We ran LAK on r2SCAN geometries on an O atom (bonded to 1 In and 2 Ga; 3.92 Å from the defect) at interstitial H (charge +1; as a hydroxyl; nearest metals Ga at 2.4 Å, Ga at 2.5 Å, Zn at 2.9 Å, Zn at 3.1 Å and Ga at 3.2 Å) in amorphous InGaZnO4 of low density (5.24 g/cm³) (remark: such values missed their lab check; a learned potential made the glass) and found that its quadrupole coupling C_Q of ¹⁷O is 4.35 MHz.
We ran LAK on r2SCAN geometries on an O atom (bonded to 2 In, 1 Ga and 1 Zn; 3.25 Å from the defect) at interstitial H (charge +1; as a hydroxyl; nearest metals Ga at 2.4 Å, In at 2.6 Å, In at 2.6 Å, In at 2.9 Å and Ga at 3.2 Å) in amorphous In-Ga-Zn oxide (In:Ga:Zn = 4:1:1) (remark: such values missed their lab check; a learned potential made the glass) and found that its quadrupole coupling C_Q of ¹⁷O is -1.97 MHz.
When an O atom (bonded to 2 In and 2 Zn at 1.92 to 2.18 Å) in amorphous multicomponent oxide with In, Ga and Zn cations in a mole ratio of 3:1:2 (defect-free, melt-quenched sample 5) is calculated with HSE06 on r2SCAN geometries (remark: such values missed their lab check; a learned potential made the glass), the quadrupole coupling C_Q of ¹⁷O is -0.57 MHz.
When an O atom (bonded to 1 In, 1 Ga and 1 Zn; 2.92 Å from the defect) at interstitial H (charge -1; as H on metal; nearest metals Zn at 1.7 Å, Zn at 1.7 Å, Zn at 2.4 Å, Zn at 3.1 Å and In at 3.1 Å) in amorphous multicomponent oxide with In, Ga and Zn cations in a mole ratio of 1:3:2 is calculated with LAK on r2SCAN geometries (remark: such values missed their lab check; a learned potential made the glass; usually not the lowest form at this charge), the quadrupole coupling C_Q of ¹⁷O is 3.73 MHz.
We ran HSE06 on r2SCAN geometries on an O atom (bonded to 1 In and 3 Zn; 3.68 Å from the defect) at interstitial H (charge +1; as a hydroxyl; nearest metals Zn at 2.4 Å, Zn at 2.4 Å, Zn at 2.5 Å, Zn at 2.9 Å and Zn at 2.9 Å) in amorphous In-Zn oxide (In:Zn = 1:3) (remark: such values missed their lab check; a learned potential made the glass) and found that its quadrupole coupling C_Q of ¹⁷O is -2.11 MHz.
When an O atom (bonded to 3 In; 3.23 Å from the defect) at an O vacancy holding one H (charge -1; as H on metal; the missing O was bonded to 2 In, 1 Ga and 1 Zn; nearest metals Zn at 1.9 Å, In at 2.0 Å, In at 2.5 Å, Ga at 2.6 Å and Zn at 3.2 Å) in amorphous In-Ga-Zn oxide (In:Ga:Zn = 2:1:2) is calculated with LAK on r2SCAN geometries (remark: such values missed their lab check; a learned potential made the glass; metals trap two of the electrons, and in HSE06 such forms are almost never as stable as charge +1), the quadrupole coupling C_Q of ¹⁷O is 4.64 MHz.
When an O atom (bonded to 3 In and 1 Zn; 3.02 Å from the defect) at interstitial H (charge -1; as a hydroxyl; nearest metals In at 2.6 Å, In at 2.7 Å, In at 2.7 Å, Zn at 2.9 Å and Zn at 3.1 Å) in amorphous indium zinc oxide with an atomic In:Zn ratio of 1:1 is calculated with LAK on r2SCAN geometries (remark: such values missed their lab check; a learned potential made the glass; metals trap two of the electrons, and in HSE06 such forms are almost never as stable as charge +1; includes a lasting rearrangement of the glass), the quadrupole coupling C_Q of ¹⁷O is -1.87 MHz.
When an O atom (bonded to 1 In, 1 Ga and 2 Zn; 2.46 Å from the defect) at interstitial H (charge +1; as a hydroxyl; nearest metals Zn at 2.3 Å, In at 2.6 Å, In at 2.8 Å, Ga at 2.8 Å and Zn at 3.3 Å) in amorphous multicomponent oxide with In, Ga and Zn cations in a mole ratio of 1:1:2 is calculated with DFT-r2SCAN (remark: such values missed their lab check; a learned potential made the glass), the quadrupole coupling C_Q of ¹⁷O is -3.64 MHz and the field-gradient asymmetry η is 0.66.
When an O atom (bonded to 3 Ga at 1.86 to 1.93 Å) in amorphous Ga2O3 (a-Ga2O3) (defect-free, melt-quenched sample 2) is calculated with DFT-r2SCAN (remark: such values missed their lab check; a learned potential made the glass), the quadrupole coupling C_Q of ¹⁷O is 5.90 MHz and the field-gradient asymmetry η is 0.62.
We ran LAK on r2SCAN geometries on an O atom (bonded to 1 In, 1 Ga and 2 Zn; 2.91 Å from the defect) at an O vacancy (charge 0; the missing O was bonded to 3 In; nearest metals In at 1.6 Å, In at 2.0 Å, In at 2.2 Å, Ga at 3.0 Å and Zn at 3.2 Å) in amorphous multicomponent oxide with In, Ga and Zn cations in a mole ratio of 4:2:3 (remark: such values missed their lab check; a learned potential made the glass) and found that its quadrupole coupling C_Q of ¹⁷O is 2.78 MHz.
When an O atom (bonded to 4 In; 3.57 Å from the defect) at interstitial H (charge -1; as a hydroxyl; nearest metals In at 2.6 Å, In at 2.7 Å, In at 2.8 Å, In at 2.9 Å and In at 3.0 Å) in amorphous In2O3 (a-In2O3) is calculated with DFT-r2SCAN (remark: such values missed their lab check; a learned potential made the glass; metals trap two of the electrons, and in HSE06 such forms are almost never as stable as charge +1; includes a lasting rearrangement of the glass), the quadrupole coupling C_Q of ¹⁷O is 4.36 MHz and the field-gradient asymmetry η is 0.11.
When an O atom (bonded to 1 In and 2 Ga at 1.80 to 2.10 Å) in amorphous multicomponent oxide with In, Ga and Zn cations in a mole ratio of 1:2:1 (defect-free, melt-quenched sample 1) is calculated with LAK on r2SCAN geometries (remark: such values missed their lab check; a learned potential made the glass), the quadrupole coupling C_Q of ¹⁷O is 3.53 MHz.